Calculated properties

[SevenNet-0 (machine-learned potential)] orthorhombic MnS (manganese sulfide) in Cmc21, no. 36, +1% uniaxial strain along [001], other dimensions held (remark: doubtful): total energy per atom referenced to zero strain = 0.537 meV atom⁻¹, uniaxial stress (+ tensile, − compressive) = 0.771 GPa
[PET-OMat-S (machine-learned potential)] orthorhombic TaNbO5 (tantalum niobium oxide) in Pmn21, no. 31, -3% biaxial strain in the (001) plane: total energy per atom referenced to zero strain = 22.25 meV atom⁻¹, average in-plane stress (tensile positive) = -8.850 GPa
[MACE-MPA-0 (machine-learned potential)] orthorhombic intermetallic RhCo3 in Pmm2, no. 25, +1.5% uniaxial strain along [001]: total energy per atom referenced to zero strain = 2.053 meV atom⁻¹, uniaxial stress (+ tensile, − compressive) = 3.628 GPa
[PBE] monoclinic ordered Mg0.5Cd0.25Zn0.25Se in Pm, no. 6, +2% uniaxial strain along [100]: total energy per atom referenced to zero strain = 2.105 meV atom⁻¹, uniaxial stress (+ tensile, − compressive) = 1.281 GPa